{"compound": "IrCo3", "space_group": "Imm2", "method": "DFT-PBEsol", "local orbital moment on the most magnetic species [μB]": 0.081}
{"compound": "TiCoPtAl", "space_group": "F-43m", "system": "under uniaxial strain of +1.2% in the [001] direction", "method": "DFT-PBEsol", "local orbital moment on the most magnetic species [μB]": 0.024, "energy difference ΔE with respect to the unstrained lattice [meV/atom]": -0.270, "uniaxial stress σ (positive in tension) [GPa]": -0.714}
{"compound": "Ru2FeAl", "space_group": "Fm-3m", "system": "under biaxial strain of +0.8% in the (110) plane", "method": "DFT (LDA)", "remark": "not the ground state", "local orbital moment on the most magnetic species [μB]": 0.081, "energy difference ΔE with respect to the unstrained lattice [meV/atom]": 2.405, "mean biaxial stress (tension positive) [GPa]": 3.776}